An O atom (in C6H19AlHfN3O2; bonded to Al and Hf) of the adsorbed product of the step Al-O-H* + Hf(NMe2)4 → Al-O-Hf(NMe2)3* + HNMe2 (earlier: AlMe3 monomer binds at O-H and loses Me as CH4, then H2O replaces the grafted group's Me with OH, releasing CH4 (twice)) on (101) face of alpha-cristobalite SiO2 carrying 4.9 hydroxyls per square nanometre as single silanols (coverage 0.61 per nm²) was studied in PBEsol ΔSCF on r²SCAN+rVV10 geometries (remark: its lab check passed, but had no case like this; the product may have lower forms), where its O 1s XPS peak position on a binding-energy scale zeroed at the adsorbate-free surface's vacuum level and calibrated with one measured line equals 536.06 eV and its oxygen 1s core-electron binding energy shift (ΔCEBE) from the same level in the substrate equals -1.88 eV.